Simulation summary

Crystal & Symmetry & Functional & Bulk modulus [GPa] \\
\hline
Na3ScO3 & Pm-3m & PET-OMAD-S (machine-learned potential) & 95 \\
Sn4TeSeS6 & R3m, no. 160 & optPBE-vdW & 37 \\
BaLaGa4 & P6/mmm, no. 191 & HSE06 & 54 \\
CuAl2AsS2 & I-4m2 & PET-OMat-S (machine-learned potential) & 75 \\